| formula | symmetry | method | result | observed |
|---|---|---|---|---|
| Zr2HTe | P4/nmm, #129 | r²SCAN+rVV10 | volumetric mass density 6.82 g/cc; cohesive energy 4.94 eV atom⁻¹; density of states at the Fermi energy 0.315 per eV per atom | - |
| Bi2CuO6 | I4/m, #87 | r²SCAN | volumetric mass density 6.61 g/cc; formation energy with respect to competing phases 165 meV per atom; cohesive energy 3.59 eV atom⁻¹ | - |
| Li2ZnSiTe4 | I-4, #82 | r²SCAN+rVV10 | volumetric mass density 4.45 g/cc; formation energy with respect to competing phases 3 meV per atom; cohesive energy 3.08 eV atom⁻¹ | - |
| 4H-SiC | P63mc | r²SCAN+rVV10 | volumetric mass density 3.23 g/cc; formation energy with respect to competing phases -323 meV per atom; cohesive energy 6.59 eV atom⁻¹ | density 3.2 g/cm³ (4H); SiC (phase not stated): cohesive energy 283 kcal/mol, or 6.14 eV per atom (heat of vaporization) |
| AlAsO4 | P2/c, #13 | r²SCAN+rVV10 | volumetric mass density 5.25 g/cc; formation energy with respect to competing phases 21 meV per atom; cohesive energy 5.25 eV atom⁻¹ | AlAsO4 (alarsite, P3121): density 3.32 g/cm³ |
| TlMgF3 | P63/mmc, #194 | r²SCAN+rVV10 | volumetric mass density 6.89 g/cc; formation energy with respect to competing phases 1 meV per atom; cohesive energy 4.46 eV atom⁻¹ | - |
| Ba3Ge4Se | I4/mcm, #140 | r²SCAN | volumetric mass density 5.16 g/cc; formation energy with respect to competing phases -19 meV per atom; cohesive energy 4.11 eV atom⁻¹ | - |
| Ba3ZnO | I4/mcm | r²SCAN | volumetric mass density 5.11 g/cc; formation energy with respect to competing phases 31 meV per atom; cohesive energy 3.25 eV atom⁻¹; density of states at the Fermi energy 0.61 per eV per atom | - |
| GaAl3Ge4As4O24 | Pmm2 | r²SCAN+rVV10 | volumetric mass density 5.72 g/cc; formation energy with respect to competing phases 3 meV per atom; cohesive energy 5.13 eV atom⁻¹ | - |
| In2Ti2O7 | C2/m, #12 | r²SCAN | volumetric mass density 4.82 g/cc; formation energy with respect to competing phases 33 meV per atom; cohesive energy 5.72 eV atom⁻¹ | - |
| litharge (PbO) | - | r²SCAN+rVV10 | volumetric mass density 9.31 g/cc; formation energy with respect to competing phases -198 meV per atom; cohesive energy 4.21 eV atom⁻¹ | density 9.3 g/cm³ (litharge (tetragonal)), cohesive energy 3.4214 eV per atom (red, 0 K) |
| Pb4ZrTiO12 | P21/c, #14 | r²SCAN+rVV10 | volumetric mass density 8.20 g/cc; cohesive energy 5.03 eV atom⁻¹ | - |
| Mg16Ge10Si6AsN31 | P1, #1 | r²SCAN | volumetric mass density 4.02 g/cc; formation energy with respect to competing phases 53 meV per atom; cohesive energy 4.74 eV atom⁻¹ | - |
| CuSn2As3 | Cmc21, #36 | r²SCAN+rVV10 | volumetric mass density 5.73 g/cc; formation energy with respect to competing phases 87 meV per atom; cohesive energy 3.38 eV atom⁻¹; density of states at the Fermi energy 0.22 per eV per atom | - |
| SrCu2O2 | C2/m, #12 | r²SCAN | volumetric mass density 4.94 g/cc; formation energy with respect to competing phases 102 meV per atom; cohesive energy 4.50 eV atom⁻¹ | SrCu2O2 (I41/amd): density 5.51 g/cm³ (single crystal, direct density measurement) |
| LaNi4Rh | Cmmm, #65 | r²SCAN | volumetric mass density 9.00 g/cc; formation energy with respect to competing phases 6 meV per atom; cohesive energy 4.94 eV atom⁻¹; density of states at the Fermi energy 0.76 per eV per atom | - |
| AlTiCS2 | Cmcm, #63 | GGA-PBEsol | volumetric mass density 2.55 g/cc; formation energy with respect to competing phases 693 meV per atom; density of states at the Fermi energy 0.48 per eV per atom | - |
| Cu2MgSiTe4 | Pmn21 | r²SCAN+rVV10 | volumetric mass density 5.22 g/cc; cohesive energy 3.43 eV atom⁻¹ | - |
| NaTi2TaC2O2 | R-3m, #166 | r²SCAN | volumetric mass density 6.94 g/cc; formation energy with respect to competing phases -4 meV per atom; cohesive energy 6.74 eV atom⁻¹; density of states at the Fermi energy 0.18 per eV per atom | - |
| LiAlZr6I12 | R-3, #148 | r²SCAN+rVV10 | volumetric mass density 5.43 g/cc; formation energy with respect to competing phases 80 meV per atom; cohesive energy 3.90 eV atom⁻¹ | - |
| NbMoB4 | P6/mmm | r²SCAN | volumetric mass density 7.16 g/cc; formation energy with respect to competing phases 102 meV per atom; cohesive energy 6.63 eV atom⁻¹; density of states at the Fermi energy 0.39 per eV per atom | - |
| MgIn10Se10S6 | R3m, #160 | r²SCAN+rVV10 | volumetric mass density 5.19 g/cc; formation energy with respect to competing phases 28 meV per atom; cohesive energy 3.47 eV atom⁻¹ | - |
| Zr2Be2I | P63/mmc, #194 | r²SCAN | volumetric mass density 6.02 g/cc; cohesive energy 4.45 eV atom⁻¹; density of states at the Fermi energy 0.555 per eV per atom | - |
| ThCuBe | P63/mmc, #194 | r²SCAN | volumetric mass density 9.09 g/cc; formation energy with respect to competing phases 132 meV per atom; cohesive energy 4.56 eV atom⁻¹; density of states at the Fermi energy 0.97 per eV per atom | - |
| Rb3ScBr6 | P21/c, #14 | r²SCAN+rVV10 | volumetric mass density 3.77 g/cc; formation energy with respect to competing phases -20 meV per atom; cohesive energy 3.59 eV atom⁻¹ | - |
| SrZn3Al2 | Cmmm, #65 | LDA | volumetric mass density 5.22 g/cc; formation energy with respect to competing phases 41 meV per atom; density of states at the Fermi energy 0.26 per eV per atom | - |
| BeGa7Al7PbAs16 | C2, #5 | HSE06 | volumetric mass density 4.72 g/cc | - |
| Hf6IrGa2 | P-62m, #189 | r²SCAN | volumetric mass density 13.09 g/cc; formation energy with respect to competing phases 41 meV per atom; cohesive energy 6.20 eV atom⁻¹; density of states at the Fermi energy 0.97 per eV per atom | - |
| Nb3S4 | P63/m, #176 | r²SCAN | volumetric mass density 4.95 g/cc; formation energy with respect to competing phases -21 meV per atom; cohesive energy 5.75 eV atom⁻¹; density of states at the Fermi energy 0.48 per eV per atom | - |
| Sr4La5In5Ta2O24 | P1, #1 | r²SCAN | volumetric mass density 6.92 g/cc; formation energy with respect to competing phases 39 meV per atom; cohesive energy 6.02 eV atom⁻¹ | - |
| MgGeSeCl2 | P3m1, #156 | r²SCAN | volumetric mass density 3.14 g/cc; formation energy with respect to competing phases 32 meV per atom; cohesive energy 3.50 eV atom⁻¹ | - |
| Zr2NbN3 | P-3m1 | GGA-PBEsol | volumetric mass density 7.75 g/cc; formation energy with respect to competing phases 52 meV per atom; density of states at the Fermi energy 0.35 per eV per atom | - |